Computed values

amorphous SiOₓ with x = 1.5 (modelled as Si44O66), one H2 molecule, at one cell's bottleneck, in a ring of 8 Si and 7 O atoms, centred 1.86 Å from the nearest atom of the undisturbed glass, closest contact H to O 2.23 Å by r²SCAN on r²SCAN+rVV10 geometries (remark: not checked against measurements; the glass is a bond-switching model) => gas permeation barrier, taken as the maximum insertion energy along the easiest path through the glass with respect to the free gas 0.76 eV, diffusion barrier (highest point on the lowest-barrier path through the glass, relative to the lowest-energy site) 0.81 eV
HCOO* → HCO* + O* on Ru(10-15) by optB88-vdW//rev-vdW-DF2 (remark: not checked against measurements) => reaction energy with each species adsorbed separately -0.03 eV